According to r2SCAN+rVV10, HfO2:Sc (Pca2₁, 6.25% cation-site substitution, 1.56% of O sites vacant for charge balance) ((111) thin film, in-plane biaxial strain -2%, one Hf30Sc2O63 quasirandom supercell, homogeneous ferroelectric switching with the path passing through the tetragonal polymorph) (remark: not checked against measurements; the tetragonal structure is no minimum here, so the path may pass by others) has a switching barrier of 55.5 meV per formula unit, an energy of the reversed state relative to the start, with the dopants left in place of 3.0 meV per formula unit, a spontaneous polarization (half the charge switched along c) of 53.6 μC/cm² and a spontaneous polarization (normal to the film) of 31.9 μC/cm².
At the r2SCAN+rVV10 level, wurtzite AlN with 8.33% Y on the cation sublattice ((0001) film, -1% biaxial strain, Al44Y4N48 SQS cell, homogeneous polarization switching via the h-BN-like structure) (remark: not checked against measurements) shows a switching barrier of 484.7 meV per formula unit and an energy of the reversed state relative to the start, with the dopants left in place of 0.7 meV per formula unit.
At the DFT (PBEsol) level, polar orthorhombic (Pca21) HfO2 with Y on 12.5% of the cation sites and W on 6.25% of the cation sites (zero stress, single Hf26Y4W2O64 SQS, lowest-energy unconstrained switching path found, 32 f.u. reversed) (remark: not checked against measurements; the saddle is unconfirmed; its saddle is one of uniform reversal) shows a switching barrier of 27.2 meV per formula unit.
According to DFT (LDA), HfO2:La (Pca2₁, 6.25% cation-site substitution, 1.56% of O sites vacant for charge balance) ((111) thin film, in-plane biaxial strain +2%, one Hf30La2O63 quasirandom supercell, homogeneous ferroelectric switching with the path passing through the tetragonal polymorph) (remark: not checked against measurements; the tetragonal structure is distorted) has a switching barrier of 59.0 meV per formula unit, an energy of the reversed state relative to the start, with the dopants left in place of 35.1 meV per formula unit and a spontaneous polarization (half the charge switched along c) of 45.6 μC/cm².
At the DFT (PBEsol) level, polar orthorhombic (Pca21) HfO2 with Y on 6.25% of the cation sites and W on 3.12% of the cation sites (stress-free boundary conditions, one quasirandom Hf29Y2WO64 simulation cell, whole-cell polarization switching that swaps polar and spacer layers) (remark: not checked against measurements; another path to the same state is lower) shows a switching barrier of 79.6 meV per formula unit.
According to DFT (PBEsol), (Ca, Ge)-codoped w-GaN with Ca on 25% and Ge on 25% of cation sites (zero stress, single Ga24Ca12Ge12N48 SQS, lowest-energy unconstrained switching path found, 48 f.u. reversed) (remark: not checked against measurements) has a switching barrier of 58.5 meV per formula unit.
According to DFT (r2SCAN), polar orthorhombic (Pca21) ZrO2 with Sc on 6.25% of the cation sites and H on 3.12% of the anion sites (stress-free, one quasi-random Zr30Sc2O62H2 cell, uniform polarization reversal with oxygen crossing the cation planes, through Pbcm) (remark: not checked against measurements) has a switching barrier of 134.8 meV per formula unit, an energy of the reversed state relative to the start, with the dopants left in place of 0.0 meV per formula unit and a spontaneous polarization (half the charge switched along c) of 66.5 μC/cm².
According to HSE06 on r2SCAN+rVV10 geometries, ZrO2:Pr (Pca2₁, 6.25% cation-site substitution, 1.56% of O sites vacant for charge balance) (zero stress, single Zr30Pr2O63 SQS, lowest-energy unconstrained switching path found, 32 f.u. reversed) (remark: not checked against measurements) has a switching barrier of 26.6 meV per formula unit.
At the DFT (LDA) level, Hf0.5Zr0.5O2:Sr (Pca2₁, 3.12% cation-site substitution, 1.56% of O sites vacant for charge balance) (film orientation (001), biaxial strain -3%, one Zr16Hf15SrO63 SQS, switching path: uniform, via Pbcm, oxygen through the cation planes) (remark: not checked against measurements) shows a switching barrier of 114.7 meV per formula unit, an energy of the reversed state relative to the start, with the dopants left in place of 0.5 meV per formula unit and a spontaneous polarization (half the charge switched along c) of 64.6 μC/cm².
According to HSE06 on r2SCAN+rVV10 geometries, (Ca, Ge)-codoped w-AlN with Ca on 16.7% and Ge on 16.7% of cation sites (zero stress, single Al32Ca8Ge8N48 SQS, lowest-energy unconstrained switching path found, 48 f.u. reversed) (remark: not checked against measurements) has a switching barrier of 57.9 meV per formula unit.
At the DFT (r2SCAN) level, Hf0.25Zr0.75O2:Sr (Pca2₁, 6.25% cation-site substitution, 3.12% of O sites vacant for charge balance) (no applied stress, one quasirandom Zr23Hf7Sr2O62 supercell, single-domain homogeneous reversal, Pbcm-mediated, O crossing from one side of the cation planes to the other) (remark: not checked against measurements) shows a switching barrier of 132.2 meV per formula unit, an energy of the reversed state relative to the start, with the dopants left in place of 0.7 meV per formula unit and a spontaneous polarization (half the charge switched along c) of 63.3 μC/cm².
At the DFT (LDA) level, wurtzite ZnO with 25% Cd on the cation sublattice ((0001) film, 0% biaxial strain, Zn36Cd12O48 SQS cell, homogeneous polarization switching via the h-BN-like structure) (remark: not checked against measurements) shows a switching barrier of 241.9 meV per formula unit, an energy of the reversed state relative to the start, with the dopants left in place of 0.7 meV per formula unit and a spontaneous polarization (half the charge switched along c) of 82.0 μC/cm².